Q: What does r²SCAN give for neutral interstitial P in ordered AlP₀.₅As₀.₅ (space group No. 8) (cell size N_atoms = 36)?
A: The largest shift of a host atom is 0.484 Å.